Simulation summary

compound & symmetry & case & functional & result \\
\hline
Fe$_5$CoGa$_2$ & Pbam & - & PBEsol & largest Fe–ligand distance in the first coordination shell 2.571 Å \\
MnFe3PtNi3 & Imm2 & +1% biaxial strain in the (001) plane & r2SCAN & largest Fe–ligand distance in the first coordination shell 2.655 Å; strain component in the direction normal to (001) -1.099 % \\
FeCo3Pd & P-1 & +0.5% uniaxial strain along [010] & PBEsol & largest Fe–ligand distance in the first coordination shell 2.670 Å; average transverse strain -0.163 % \\
FeCuSi & Cmcm & at p = 16 GPa & PBEsol & largest Fe–ligand distance in the first coordination shell 2.532 Å; dilatation ΔV/V -6.907 % \\
MnFeCo3Ni3 & Cccm & +2% biaxial strain in the (001) plane & r2SCAN & largest Fe–ligand distance in the first coordination shell 2.546 Å; strain component in the direction normal to (001) -3.161 % \\
FeCo$_4$Pd$_2$Pt$_3$ & Pmm2 & at p = 10 GPa & PBEsol & largest Fe–ligand distance in the first coordination shell 2.657 Å; dilatation ΔV/V -3.823 % \\
Fe$_4$Co$_4$PtNi & Amm2 & at p = 10 GPa & PBEsol & largest Fe–ligand distance in the first coordination shell 2.536 Å; dilatation ΔV/V -4.514 % \\
CoFe$_7$B$_4$ & Amm2 & at p = 3 GPa & PBEsol & largest Fe–ligand distance in the first coordination shell 2.642 Å; dilatation ΔV/V -1.135 % \\